Simulation summary

crystal & space group & method & bulk modulus B [GPa] \\
\hline
Y2Ga3 & Cmcm, no. 63 & r2SCAN & 77 \\